formula; space group; theory; remark; result
AsOCl; C2; r2SCAN+rVV10; -; "hole mass (along b) 0.97 m_e; hole mass (at 14° from a) 1.1 m_e; hole mass (at 14° from the normal to the ab plane) 5.0 m_e"
orthorhombic CaRh2Ga3; Cmcm, No. 63; r²SCAN; -; states at the Fermi level 0.42 per eV per atom
cubic PdAgAl2; Fm-3m, No. 225; r²SCAN; -; "reflectance (450 nm) 56 %; reflectance (550 nm) 57 %; reflectance (633 nm) 54 %; reflectance (650 nm) 53 %"
tetragonal LiBa2Cu3Sb4; P-4m2, No. 115; r²SCAN; -; "wavelength (dip in reflectance) 600 nm; reflectance (dip in reflectance) 31 %"
MnAs4S7; C2/m; r2SCAN+rVV10; -; net moment 0.00 μB per atom
tetragonal Gd2CuZnAs2O2; P-4m2, No. 115; r²SCAN; -; "electrons per atom (filled shells, Gd 5d) 1.4; band centre from the Fermi level (filled shells, Gd 5d) -4.18 eV; electrons per atom (filled shells, Gd 4f) 7.1; band centre from the Fermi level (filled shells, Gd 4f) -4.51 eV; electrons per atom (filled shells, Cu 3d) 9.7; band centre from the Fermi level (filled shells, Cu 3d) -2.80 eV"
monoclinic Sr2RhH7; C2/c, No. 15; r2SCAN shifted to the HSE06 gap; -; "onset of direct absorption at 1 per μm 3.99 eV; calculated onset above band gap 0.31 eV; onset of direct absorption at 10 per μm 4.46 eV; direct absorption at 589 nm 0.00 per μm; efficiency of an ideal solar cell 0.5 μm thick by direct absorption 0.1 %"
Ra2Am(BO3)2; C2/m; r²SCAN; -; "sizes of spin moments (with spin-orbit coupling, Am) 5.97 μB; net spin moment (with spin-orbit coupling) 6.84 μB per formula unit"
monoclinic TmAcW2N6; C2/c, No. 15; r2SCAN shifted to the HSE06 gap; 4f levels left out; "onset of direct absorption at 1 per μm 3.46 eV; calculated onset above band gap 0.20 eV; onset of direct absorption at 10 per μm 3.68 eV; direct absorption at 589 nm 0.00 per μm; efficiency of an ideal solar cell 0.5 μm thick by direct absorption 1.3 %"
orthorhombic Ba2MoO5; Pna2_1, No. 33; r²SCAN; -; "hole mass (along c) 4.9 m_e; hole mass (along a) 6.5 m_e; hole mass (along b) 25 m_e"
Cs3Na2Cl5; Immm; r2SCAN+rVV10; -; volume 30.8 Å³ per atom
monoclinic Sr3SeO6; P2_1/c, No. 14; HSE06; -; calculated band gap 4.75 eV